DFT results

Within a learned potential, quasi-harmonic to first order, on a structure that the potential relaxed and DFT didn't, orthorhombic molybdenum nickel boride (MoNi2B) (Cmcm) is found to have an αL (directional avg., 300 K, ML potential) of 8.1 ppm/°C, a linear thermal expansivity α averaged over 300–1000 K with a machine-learned force field of 9.1 ppm/°C, an average Grüneisen parameter at room temperature from a machine-learning potential of 1.89, a thermal pressure coefficient αK_T at room temperature (MLIP) of 6.41 MPa/K, a linear thermal expansion coefficient along the a axis at room temperature from a machine-learning potential of -4.8 ppm/°C and a b-axis CTE at room temperature (ML potential) of 13.8 ppm/°C.
hexagonal thallium molybdenum telluride (TlMo3Te3) (P6_3/m) was studied in a learned potential, quasi-harmonic to first order, on a structure that the potential relaxed and DFT didn't, where its αL (directional avg., 300 K, ML potential) equals 18.6 ppm/°C, its average Grüneisen parameter at room temperature from a machine-learning potential equals 1.35, its thermal pressure coefficient αK_T at room temperature (MLIP) equals 2.13 MPa/K, its linear thermal expansion coefficient along the a axis at room temperature from a machine-learning potential equals 25.0 ppm/°C, its b-axis CTE at room temperature (ML potential) equals 25.0 ppm/°C and its MLIP-predicted c-axis CTE at room temperature equals 5.8 ppm/°C.
Within a learned potential, quasi-harmonic to first order, on a structure that the potential relaxed and DFT didn't, cubic La4Bi3 intermetallic (I-43d) is found to have an αL (directional avg., 300 K, ML potential) of 11.1 ppm/°C, a linear thermal expansivity α averaged over 300–1000 K with a machine-learned force field of 11.2 ppm/°C, an average Grüneisen parameter at room temperature from a machine-learning potential of 1.57, a thermal pressure coefficient αK_T at room temperature (MLIP) of 1.93 MPa/K, a linear thermal expansion coefficient along the a axis at room temperature from a machine-learning potential of 11.1 ppm/°C and a b-axis CTE at room temperature (ML potential) of 11.1 ppm/°C.
Within a learned potential, quasi-harmonic to first order, on a structure that the potential relaxed and DFT didn't, tetragonal HoTlIn6 intermetallic (P4/mmm) is found to have an αL (directional avg., 300 K, ML potential) of 23.8 ppm/°C, an average Grüneisen parameter at room temperature from a machine-learning potential of 2.16, a thermal pressure coefficient αK_T at room temperature (MLIP) of 3.52 MPa/K, a linear thermal expansion coefficient along the a axis at room temperature from a machine-learning potential of 28.9 ppm/°C, a b-axis CTE at room temperature (ML potential) of 28.9 ppm/°C and a MLIP-predicted c-axis CTE at room temperature of 13.6 ppm/°C.
Within a learned potential, quasi-harmonic to first order, on a structure that the potential relaxed and DFT didn't, triclinic lithium molybdenum oxide (Li4MoO5) (P-1) is found to have an αL (directional avg., 300 K, ML potential) of 23.8 ppm/°C, an average Grüneisen parameter at room temperature from a machine-learning potential of 1.63 and a thermal pressure coefficient αK_T at room temperature (MLIP) of 5.70 MPa/K.
Within a learned potential, quasi-harmonic to first order, on a structure that the potential relaxed and DFT didn't, orthorhombic niobium cobalt boride (NbCoB3) (Cmcm) is found to have an αL (directional avg., 300 K, ML potential) of 6.0 ppm/°C, a linear thermal expansivity α averaged over 300–1000 K with a machine-learned force field of 7.7 ppm/°C, an average Grüneisen parameter at room temperature from a machine-learning potential of 1.60, a thermal pressure coefficient αK_T at room temperature (MLIP) of 5.11 MPa/K, a linear thermal expansion coefficient along the a axis at room temperature from a machine-learning potential of 7.4 ppm/°C and a b-axis CTE at room temperature (ML potential) of 5.7 ppm/°C.
tetragonal strontium sulfide (SrS3) (P-42_1m) was studied in PET-OMAD, quasi-harmonic to first order (on a structure that the potential relaxed and DFT didn't), where its αL (directional avg., 300 K, ML potential) equals 23.0 ppm/°C, its average Grüneisen parameter at room temperature from a machine-learning potential equals 1.71, its linear thermal expansion coefficient along the a axis at room temperature from a machine-learning potential equals 21.5 ppm/°C, its b-axis CTE at room temperature (ML potential) equals 21.5 ppm/°C and its MLIP-predicted c-axis CTE at room temperature equals 25.9 ppm/°C.
orthorhombic lutetium iron boride (LuFe2B6) (Immm) was studied in a learned potential, quasi-harmonic to first order, on a structure that the potential relaxed and DFT didn't, where its αL (directional avg., 300 K, ML potential) equals 6.8 ppm/°C, its linear thermal expansivity α averaged over 300–1000 K with a machine-learned force field equals 8.8 ppm/°C, its average Grüneisen parameter at room temperature from a machine-learning potential equals 1.49, its thermal pressure coefficient αK_T at room temperature (MLIP) equals 4.64 MPa/K, its linear thermal expansion coefficient along the a axis at room temperature from a machine-learning potential equals 3.6 ppm/°C and its b-axis CTE at room temperature (ML potential) equals 11.5 ppm/°C.
KBaP (P-62m) was studied in a learned potential, quasi-harmonic to first order, on a structure that the potential relaxed and DFT didn't, where its αL (directional avg., 300 K, ML potential) equals 21.0 ppm/°C, its average Grüneisen parameter at room temperature from a machine-learning potential equals 1.63, its thermal pressure coefficient αK_T at room temperature (MLIP) equals 2.03 MPa/K, its linear thermal expansion coefficient along the a axis at room temperature from a machine-learning potential equals 18.3 ppm/°C, its b-axis CTE at room temperature (ML potential) equals 18.3 ppm/°C and its MLIP-predicted c-axis CTE at room temperature equals 26.5 ppm/°C.
TiRuB (P-62m) was studied in PET-OMAD, quasi-harmonic to first order (on a structure that the potential relaxed and DFT didn't), where its αL (directional avg., 300 K, ML potential) equals 8.5 ppm/°C, its linear thermal expansivity α averaged over 300–1000 K with a machine-learned force field equals 9.7 ppm/°C, its average Grüneisen parameter at room temperature from a machine-learning potential equals 1.94, its linear thermal expansion coefficient along the a axis at room temperature from a machine-learning potential equals 6.5 ppm/°C, its b-axis CTE at room temperature (ML potential) equals 6.5 ppm/°C and its MLIP-predicted c-axis CTE at room temperature equals 12.4 ppm/°C.
tetragonal LiSrPd intermetallic (P4/nmm) was studied in PET-OMAD, quasi-harmonic to first order (on a structure that the potential relaxed and DFT didn't), where its αL (directional avg., 300 K, ML potential) equals 20.6 ppm/°C, its average Grüneisen parameter at room temperature from a machine-learning potential equals 1.21, its linear thermal expansion coefficient along the a axis at room temperature from a machine-learning potential equals 10.1 ppm/°C, its b-axis CTE at room temperature (ML potential) equals 10.1 ppm/°C and its MLIP-predicted c-axis CTE at room temperature equals 41.7 ppm/°C.
Within a learned potential, quasi-harmonic to first order, on a structure that the potential relaxed and DFT didn't, hexagonal magnesium nickel nitride (MgNiN) (P-6m2) is found to have an αL (directional avg., 300 K, ML potential) of 5.6 ppm/°C, a linear thermal expansivity α averaged over 300–1000 K with a machine-learned force field of 7.4 ppm/°C, an average Grüneisen parameter at room temperature from a machine-learning potential of 0.68, a thermal pressure coefficient αK_T at room temperature (MLIP) of 1.60 MPa/K, a linear thermal expansion coefficient along the a axis at room temperature from a machine-learning potential of 7.9 ppm/°C and a b-axis CTE at room temperature (ML potential) of 7.9 ppm/°C.